1. W adatom on freestanding h-BN monolayer with a one-ring, six-atom pore, 6 rim atoms each bonded to one H, where the atom settles on the sheet: r2SCAN+rVV10 distance of closest approach between W and H atoms 2.47 Å